{"compound": "Ru(0001), with a quarter layer of O in hcp hollows (2×2)", "system": "surface Ru atom (bonded to 9 Ru, and to I of the adsorbate; 1.2 Å below the adsorbate-free surface's top heavy atom) beside intact adsorbed SiH2I2, coverage 0.99 per nm²", "method": "r2SCAN on r2SCAN+rVV10 geometries", "remark": "at best metastable, as a reacted form is lower", "Bader charge of Ru (ground state) [e]": 0.00, "Bader charge of Ru (with the core hole, counting its charge) [e]": -0.30}